Calculated properties

Task: estimate the r2SCAN+rVV10 result for one CH4 molecule in amorphous SiN:H containing 20 at.% hydrogen (modeled as Si44N62H26) (at one cell's lowest site, centred 2.72 Å from the nearest atom of the undisturbed glass, closest contact H to H 2.21 Å, at rest) (remark: the glass is a bond-switching model).
Answer: net charge of the molecule from Bader analysis -0.01 e, maximum intramolecular bond distance 1.096 Å, max. atomic displ. (host atoms) 0.02 Å and strain energy stored in the glass 0.00 eV